DFT results

We ran PBEsol ΔSCF on r2SCAN+rVV10 geometries on a surface Ir atom (bonded to 9 Ir, and to Cl of the adsorbate; level with the adsorbate-free surface's top heavy atom; one of 3 alike) beside reacted ClF3 (split into Cl (on Ir) and 3 × F (on Ir)) on bare (111)-oriented iridium surface (surface concentration Γ = 0.98 nm⁻²) (remark: its lab check passed, but had no case like this; other products may be lower) and found that its Ir 4f7/2 core-level binding energy relative to E<sub>F</sub> (calibrated against one experimental peak) is 60.45 eV and its Ir 4f7/2 core-level shift with respect to the substrate line is -0.36 eV.